Simulation summary

GGA-PBE gives hexagonal close-packed rhenium a DOS within ~0.4 eV of E_F of 0.855 states/eV per atom.
MACE-MPA-0 (machine-learned potential) gives Li₃GaAlInO₆ (space group #8) a mean atomic volume of 9.7 A^3/atom.
GGA-PBEsol predicts that BaSrZr₂O₆ (space group #44) has a computed max. energy gap near E_F of 3.512 eV and a computed energy of the lowest unoccupied state relative to the highest occupied state of 3.512 eV.
PBE+D3(BJ) gives VSnS₄ (space group #10) (remark: doubtful: the cell's symmetry or starting geometry may have kept it from a lower structure) a mean nearest-neighbour distance of 2.407 Å and an average interlayer spacing of 5.418 Å.
GGA-PBEsol predicts that the (100) SnGe₄Si surface (space group #44) (6.1-Å-thick slab passivated with hydrogen) has a computed E_g of 1.02 eV.
PET-OMAD-S (machine-learned potential) gives a neutral zirconium antisite on the hafnium site in HfZr₂AlC₄ (space group #47) (32-atom supercell, elemental reference states) an E_f of 0.17 eV.
GGA-PBE gives a neutral germanium vacancy (next to 4 Si) in SnGe₂Si₇ (space group #8) (cell size N_atoms = 30) an average displacement of first-nearest-neighbor atoms away from the defect site of -0.315 Å and a largest displacement of a host atom of 0.630 Å.
GGA-PBEsol gives bcc iron a magnetization M of 2.18 μB/atom. In experiments on Fe (Im-3m), the saturation moment per atom is 2.2 μB (bcc, 0 K).
LDA gives a neutral tellurium vacancy (site 1 of 7) in Mo₄SeTe₇ (space group #156) (36-atom supercell, elemental reference states) (remark: doubtful: it includes the strain energy of another functional's geometry) an E_f of 2.85 eV.
GGA-PBEsol gives a neutral Sc-on-Y antisite in YSc2N3 (space group Pmmm) (24-atom cell, from the pure elements) an E_f of -0.69 eV.
GGA-PBEsol predicts that Sc2GaN3 (space group I4/mmm) has an a-axis length of 3.122 Å, a unit-cell parameter c of 13.13 Å, a crystallographic density D_x of 5.233 g/cm3, a mean nearest-neighbour distance of 2.151 Å and a shortest interatomic contact of 2.145 Å.
r²SCAN predicts that a neutral Mo-on-Ti antisite in TiMoS2Se2 (space group P-6m2) (24-atom cell, from the pure elements) (remark: doubtful: it includes the strain energy of another functional's geometry) has an E_f of 1.88 eV.